Compound; Space group; System; Method; Result
NdOF(100); Pnma; -; r2SCAN+rVV10; γ_surf 1.10 J/m²
Bi2FeCrO6; P21; -; r2SCAN; "D_calc 8.60 g/cc; energy relative to competing phases 29 meV per atom; cohesion energy 4.62 eV/atom"
SrGe₈O₂(112̄0); P3̄m1; -; r2SCAN; γ_surf 1.04 J/m²
CaMgPd2; Fm-3m; (311) surface; r2SCAN; γ_surf 0.97 J/m²
BaCaCdSb2; Cmc21; -; r2SCAN+rVV10; theoretical energy band gap 0.57 eV
copper titanium oxide (Cu₃Ti₂O₆); C2/m; -; r2SCAN+U; "maximum local magnetic moment 0.67 Bohr magnetons; spontaneous magnetization 0.00 T; E(lowest non-FM order) − E(FM) -2 meV per magnetic atom"
lithium strontium oxide (LiSrO); P4/nmm; (110)-oriented surface; r2SCAN; γ_surf 0.51 J/m²
sodium lithium palladium hydride (Na₃LiPd₂H₁₂); P4̄m2; -; r2SCAN+rVV10; "D_calc 2.81 g/cc; energy relative to competing phases 24 meV per atom; cohesion energy 2.57 eV/atom"
CdIn₂GeN₄; I4̄; -; r2SCAN; net magnetization 0.00 Bohr magnetons per atom
Sr-Ca-Ga compound Sr₂CaGa₈; Immm; (110)-oriented surface; r2SCAN; γ_surf 0.91 J/m²
scandium titanium boride (ScTiB₄); P6/mmm; -; r2SCAN; ΔHf -1.01 eV/atom
strontium gallium aluminum germanide (Sr₄Ga₂Al₃Ge₁₈); P23; -; r2SCAN; "shear modulus μ 35 GPa; Young's modulus (Y) 88 GPa"